MoMn2Ga [Fm-3m], (110) surface, 4.1 Å film | r2SCAN+SOC (remark: doubtful) | surface energy γ 1.72 J/m2
(100) Na3Tl2Br5 surface [C2/m, monoclinic], 18.9 Å thick | mBEEF (remark: doubtful: it includes the strain energy of another functional's geometry) | surface energy γ 0.22 J/m2